formula; space group; case; method; remark; mean electron effective mass [electron masses]; experimental value
TiO2(B); C2/m; +3.6% uniaxial strain along [010]; DFT-LDA; doubtful; 2.39; unstrained TiO2 (anatase, I41/amd): electron mass 1 m_e (approximate)
GaAl2As3; Imm2; at 3 GPa; DFT (PBEsol); doubtful; 0.31; -
Ba₂TiSnO₆; P4/mmm, no. 123; -; PBEsol+U; -; 0.29; -
Sc₂HfO₅; Cmc2₁, no. 36; -; WC; -; 1.72; -
In₃AlGa₂Se₆; -; sheet, in-plane strain: +2.4%, biaxial; PW91; -; 0.18; -
CdZn₃Se₂Te₂; Pm, no. 6; -2.4% (001) biaxial strain; DFT (PBEsol); -; 0.08; -
Ge₂As₂Te₅; P-3m1, no. 164; -; DFT-LDA; -; 0.08; -
NbVWO8; Cm; -; DFT (PBEsol); -; 0.74; -
Mg2CdCaO4; Cm; -; SCAN; -; 0.34; -
ScGa3O6; Cm; -; DFT (PBEsol); -; 0.28; -
Pb2ZrSnO6; Pmm2; +0.75% uniaxial strain along [100]; r2SCAN meta-GGA; -; 0.35; -
NaLiS2; P3m1; -; TPSS; -; 0.48; -
α-LiH2N; I-4; -4.5% biaxial strain in the (110) plane, other dimensions held; r2SCAN meta-GGA; -; 0.56; -
Cs₄RhCuC₄; P-3m1, no. 164; -; DFT (PBEsol); doubtful; 0.52; -
AlB3N4; Imm2; at 1.5 GPa; PBE+D3(BJ); -; 0.57; -
YSc₂In₂N₅; R-3m, no. 166; under uniaxial strain of -1% in the [1-100] direction; DFT (PBEsol); doubtful; 0.56; -
K₂PtC₂; P-3m1, no. 164; +1% (0001) biaxial strain; GLLB-SC; doubtful: the differences between the cells may be largely numerical noise or rounding; 0.35; -
MgZn₃S₃Se; R3m, no. 160; -; PBE+D3(BJ); -; 0.17; -
MgGeO₃; R32, no. 155; +2.4% (0001) biaxial strain; DFT (PBEsol); -; 0.28; -
MgCdZn₂O₄; Amm2, no. 38; -1.2% (001) biaxial strain; DFT (PBE); -; 0.18; -
chalcopyrite ZnGeP₂; I-42d, no. 122; -3% (001) biaxial strain; DFT (PBE); -; 0.35; -
GeSi3O8; C2/m; -; vdW-DF-C09; -; 0.45; -
Ba3B2As4; P212121; at 4 GPa; DFT (PBEsol); -; 0.44; -
YAl₂N₃; Cmc2₁, no. 36; under uniaxial strain of +2% in the [010] direction, other dimensions fixed; DFT (PBE); -; 0.60; -
KSbO₂; R-3m, no. 166; -; RPBE; doubtful: the gap is so narrow that the bands may be inverted; 0.36; -
In2GaAlO6; Cm; -; LAK; -; 0.27; -
Ga₂Al₃NAs₄; I-4m2, no. 119; -; DFT-LDA; -; 0.05; -
ScAlO3; R32; at 4 GPa; revPBE; doubtful; 1.94; -
SrC₂N₂Se₂; C2/c, no. 15; under uniaxial strain of -1.2% in the [001] direction; PBE+D3(BJ); doubtful; 1.68; -
LiAlS₂; P3m1, no. 156; -; DFT (PBE); -; 0.27; -
HfZrO₄; Pmmn, no. 59; -; DFT (PBE); -; 0.92; -
Zn₃InScO₆; R3m, no. 160; -; DFT-LDA; -; 0.24; -